First-principles data

Compound & Space group & Functional & Remark & E_f [eV/atom] \\
\hline
BiZrLi & P4/nmm, #129 & r²SCAN & - & -0.40 \\
Mn3Pd2 & P4/mmm & r²SCAN & not the ground state; doubtful: it relaxed to a cell whose proportions differ from the given one's by over 8% & -0.34 \\
SnTiSiGeO7 & P1 & GGA-PBEsol & - & -2.28 \\
WTlLu5O12 & P1, #1 & r²SCAN & - & -3.19 \\
ZnIrPt2 & Cmmm, #65 & LDA & - & -0.24 \\
AlSc3 & Pm-3m, #221 & LDA & - & -0.28 \\
Zr2HfLi3Se6 & P-31m, #162 & rSCAN & doubtful: it includes the strain energy of another functional's geometry & -1.53 \\
Al2B3P4N & R3m, #160 & PET-OMAD-S (machine-learned potential) & - & -0.05 \\
Zn4CdS4Te & R3m, #160 & LDA & doubtful: it includes the strain energy of another functional's geometry & -0.68 \\
SnHgBe2Te4 & P3m1 & rSCAN & doubtful: it includes the strain energy of another functional's geometry & -0.19 \\
TiHfNS & P63mc, #186 & MACE-MPA-0 (machine-learned potential) & - & -1.57 \\
Co2CaBP & I4mm, #107 & PET-OMat-S (machine-learned potential) & - & -0.63 \\
NbHfSi2O7 & C2, #5 & HSE & - & -2.70 \\
Ti2Ta2GeSi & P4mm, #99 & MACE-MPA-0 (machine-learned potential) & - & -0.52 \\
Mg2Al2S3Te2 & P-3m1 & rVV10 & - & -1.08 \\
ZnMgNa2As2 & P-4m2, #115 & GGA-PBEsol & - & -0.37 \\
TiRhBi & F-43m & r²SCAN & - & -0.60 \\
NaBrF4 & I-4 & LDA & doubtful: it includes the strain energy of another functional's geometry & -1.75 \\
Li3SeF & Pm-3m, #221 & r²SCAN & - & -2.10 \\
IrCa2Si & Amm2, #38 & HSE & doubtful: it includes the strain energy of another functional's geometry & -0.58 \\
BaBe2Sb2 & I4/mmm & MACE-MPA-0 (machine-learned potential) & - & -0.32 \\
RbK2TlI4 & P2/m & SevenNet-l3i5 (machine-learned potential) & - & -1.39 \\
Pt4Hg & R-3m & HSE & - & 0.03 \\
CuPt2Mo4Nb & P-4m2, #115 & HSE & - & -0.12 \\
Cu4PtSr & P-6m2, #187 & HSE & - & -0.28 \\
Ga2Au2HfBa & P-6m2, #187 & HSE & doubtful: it includes the strain energy of another functional's geometry & -0.64 \\
ScMgSe2 & P4/mmm, #123 & MS1 & - & -1.41 \\
Zn2Ca2Ba & Cmmm, #65 & GGA-PBEsol & - & -0.16 \\
MgGe2O5 & Cmcm & r²SCAN & - & -2.06 \\
Ga2Au2TeSe3 & C2, #5 & vdW-DF3-opt2 & - & -0.24 \\
ordered Sn3.5Ge1.5Pb & P3m1, #156 & HSE & - & 0.10 \\
Sn3ZrTe8 & P2/m, #10 & OFR2 & doubtful: it includes the strain energy of another functional's geometry & -0.26 \\